Formula  Symmetry  Case  Theory  Remark  Surface formation energy [J/m²]
MoN2  I-42d  (101) surface, another cut  r2SCAN+rVV10  may be polar  1.5